Computed values

free-standing (001) slab of polar orthorhombic (Pca21) Hf0.5Zr0.5O2 with 6 cation layers, polar axis along c, alternating Hf/Zr layers, uptake of 4 H2O per 26 Å² on each face, face polarity labels taken from the as-cut slab by one-shot HSE06 on r²SCAN+rVV10 orbitals and geometries (remark: not checked against measurements; the film left that phase as it relaxed, and what it became depends on the search; some molecules are loosely bound and turn easily; sensitive to the arrangement of H; the k-mesh can miss a band edge) -> ionisation energy at the polarisation's negative face 7.50 eV, P− surface electron affinity 2.52 eV
slab model of the orthorhombic Pbcn HfO2 (101) surface (free-standing, 8 cation layers), indexing cell 4.9 Å × 5.7 Å × 5.2 Å, H2O uptake of 2 per 41 Å² per side by r²SCAN+rVV10 (remark: not checked against measurements; sensitive to the arrangement of H; the k-mesh can miss a band edge) -> VBM depth below the mean vacuum level of the two faces 6.95 eV, electron affinity averaged over both surfaces 1.64 eV, calculated VBM–CBM gap (counting any surface states) 5.31 eV